{"formula": "NbVBC", "sg": "Cmcm", "xc": "r2SCAN", "cell volume per atom [Å^3/atom]": 10}
{"formula": "Bi2Ti2O7", "sg": "Fd-3m", "xc": "r2SCAN", "E_form [eV/atom]": -2.4}
{"formula": "Pt2PI", "sg": "P-4m2", "xc": "rev-vdW-DF2", "magnetic moment [μ_B/atom]": 0.0}
{"formula": "Zr2Cu8Be9", "sg": "R-3m", "xc": "PBE", "magnetic moment [μ_B/atom]": 0.0}
{"formula": "Ga(OH)3·H2O", "sg": "Pc", "case": "no spin", "xc": "r2SCAN+rVV10", "cell volume per atom [Å^3/atom]": 7}
{"formula": "PdSeS", "sg": "Cm", "xc": "r2SCAN+rVV10", "magnetic moment [μ_B/atom]": 0.0}
{"formula": "Na4BaP2", "sg": "R-3m", "xc": "r2SCAN+rVV10", "E_form [eV/atom]": -0.7}
{"formula": "GdReO4I2", "sg": "I-4m2", "xc": "r2SCAN", "density ρ [g/cm³]": 5.48, "ΔE vs. competing phases [meV/atom]": 26, "cohesive energy Ec [eV/atom]": 5.14}
{"formula": "NaMoO3", "sg": "P-1", "xc": "r2SCAN+U", "magnetic moment [μ_B/atom]": 0.2}
{"formula": "AgCuF6", "sg": "R-3", "xc": "PBE", "E_form [eV/atom]": -1.2}
{"formula": "Sn2(PO4)Cl", "sg": "Ama2", "xc": "r2SCAN", "density ρ [g/cm³]": 4.28, "ΔE vs. competing phases [meV/atom]": -9, "cohesive energy Ec [eV/atom]": 4.66}
{"formula": "Rh3ZnAl2", "sg": "P-3m1", "xc": "r2SCAN", "magnetic moment [μ_B/atom]": 0.0}